DFT results

HSE06-D3(BJ) on r2SCAN+rVV10 geometries predicts that a parallel bilayer of CdI2-type CaCl2 in AbC CaB stacking (anion positions in capital letters, lowest atomic plane first) (remark: not checked against measurements; sensitive to the layer spacing, which this method didn't relax) has a total energy relative to the AbC AbC-stacked bilayer of 81.89 meV per unit cell.

LDA predicts that a bilayer of SnSSe (Se-Sn-S from the bottom) on SnSSe (S-Sn-Se from the bottom) in AbC CaB stacking (anion positions in capital letters, lowest atomic plane first) (remark: not checked against measurements) has a total energy relative to the AbC AbC-stacked bilayer of 88.20 meV per unit cell and an interlayer separation measured between the facing planes of atoms of 3.686 Å.

r2SCAN+rVV10 gives a bilayer of PtSSe (S-Pt-Se from the bottom) with its upper layer shifted 5/6 of the cell's long diagonal from AbC CaB stacking (sites lettered from the bottom, anions in capitals, AbC AbC is at 1/3) (remark: not checked against measurements) a total energy relative to the AbC AbC-stacked bilayer of 72.14 meV per unit cell, an interlayer separation measured between the facing planes of atoms of 3.452 Å and an out-of-plane potential difference (top minus bottom, in vacuum) of 1329.3 mV.

HSE06-D3(BJ) on r2SCAN+rVV10 geometries gives a bilayer of SnSSe (Se-Sn-S from the bottom) on ZrS2 in AbC BcA stacking (sites lettered from the bottom, anions in capitals, strained to a common lattice) (remark: not checked against measurements; sensitive to the layer spacing, which this method didn't relax) a total energy relative to the AbC AbC-stacked bilayer of 20.63 meV per unit cell.

optB86b-vdW gives the PtSSe-on-SnS₂ bilayer with the PtSSe layer ordered S-Pt-Se upward, in the intermediate stacking midway between AbC AbC and AbC BcA (stacking sequence read from the bottom up, capital letters denote anions, lattice-matched by strain) (remark: not checked against measurements; sensitive to the choice of valence shells) a total energy relative to the AbC AbC-stacked bilayer of 29.04 meV per unit cell and an interlayer separation measured between the facing planes of atoms of 2.963 Å.

LDA predicts that the bilayer with SnS₂ below and HfSSe above, AbC CaB stacking, HfSSe layered S-Hf-Se from the bottom (stacking sequence read from the bottom up, capital letters denote anions, lattice-matched by strain) (remark: not checked against measurements) has a total energy relative to the AbC AbC-stacked bilayer of 71.71 meV per unit cell, an interlayer separation measured between the facing planes of atoms of 3.482 Å and an out-of-plane potential difference (top minus bottom, in vacuum) of -164.5 mV.

HSE06-D3(BJ) on r2SCAN+rVV10 geometries predicts that a parallel bilayer of MgBr2 midway between AbC AbC and AbC BcA stacking (anion positions in capital letters, lowest atomic plane first) (remark: not checked against measurements; sensitive to the layer spacing, which this method didn't relax) has a total energy relative to the AbC AbC-stacked bilayer of 14.82 meV per unit cell.

r2SCAN+rVV10 gives a parallel bilayer of CdI2-type ZnBr2 on HfSe2 with its upper layer shifted 5/12 of the cell's long diagonal from AbC CaB stacking (ABC notation read from the bottom, anion planes capitalized, common strained lattice, AbC AbC reached at 1/3) (remark: not checked against measurements) a total energy relative to the AbC AbC-stacked bilayer of 8.26 meV per unit cell, an interlayer separation measured between the facing planes of atoms of 3.276 Å and an out-of-plane potential difference (top minus bottom, in vacuum) of 91.2 mV.